Calculated properties

Task: estimate the an NMR calculation (GIPAW in PBEsol, calibrated on measured shifts) result for BaNiF6 (space group R-3m) (element: F).
Answer: mean shift of ¹⁹F -253 ppm

Task: estimate the an NMR calculation (GIPAW in r2SCAN-L, calibrated on measured shifts) result for BaPdF4 (barium palladium fluoride) (space group P4/mbm, #127) (element: F).
Answer: mean shift of ¹⁹F -354 ppm

Q: What does an NMR calculation (GIPAW in r2SCAN-L, calibrated on measured shifts) give for Ba1 F8 Kr1 (space group P422, #89) (element: F)?
A: The mean shift of ¹⁹F is 767 ppm.